DFT results

1. the reaction Ru(C6H6)(chd)(g) + 1/2 O2(g) → Ru(s) + 2 C6H6(g) + H2O(g), chd: 1,3-cyclohexadiene: CCSD(T) with measured sublimation enthalpies ΔH$_r$ at 298 K -3.37 eV
2. reaction MoO2I2(g) + 2/3 NH3(g) → Mo(s) + 1/3 N2(g) + O2(g) + 2 HI(g): CCSD(T) with measured sublimation enthalpies ΔH$_r$ at 298 K 4.89 eV